First-principles data

r2SCAN predicts that MgY2Se4 (Ama2) has an energy relative to the ordered I-4 structure of 15.55 meV atom⁻¹. LDA predicts that AuAlSnSe4 (C2) (C2 order) has an energy relative to the ordered I-4 structure of 28.52 meV atom⁻¹. PBEsol gives Pb2MgCaP4 (I-42m, tetragonal) an energy relative to the ordered I-4 structure of 23.87 meV atom⁻¹. PBEsol gives ZnGa2Po4 (Ama2) an energy relative to the ordered I-4 structure of 11.88 meV atom⁻¹. r2SCAN predicts that Ag2InAsS4 (Fmm2) (remark: doubtful: the cells may differ in a second way, such as a distortion that only some of them made, so their differences needn't come from the stated change) has an energy relative to the ordered I-4 structure of -20.94 meV atom⁻¹. CAM-B3LYP gives GaTlLi2Se4 (Ama2, orthorhombic) (remark: doubtful: it includes the strain energy of another functional's geometry) an energy relative to the ordered I-4 structure of 40.99 meV atom⁻¹. r2SCAN gives SnZn2GeAs4 (Fmm2, orthorhombic) an energy relative to the ordered I-4 structure of 6.207 meV atom⁻¹. GAM predicts that SrCaCoMoO6 (P42/m) (remark: doubtful: it includes the strain energy of another functional's geometry) has an energy relative to the ordered I-4 structure of 5.948 meV atom⁻¹. MS-PBEl predicts that BeAg2GeSe4 (Ama2) (remark: doubtful: it includes the strain energy of another functional's geometry) has an energy relative to the ordered I-4 structure of 113.4 meV atom⁻¹. LDA predicts that Li2InBS4 (Aem2) (remark: doubtful: it includes the strain energy of another functional's geometry) has an energy relative to the ordered I-4 structure of 32.80 meV atom⁻¹. PBEsol gives ReRb2CsO4 (I-42m, tetragonal) an energy relative to the ordered I-4 structure of -5.394 meV atom⁻¹. MS0 gives AgCuHgSnSe4 (Ama2) (remark: doubtful: it includes the strain energy of another functional's geometry) an energy relative to the ordered I-4 structure of 42.57 meV atom⁻¹.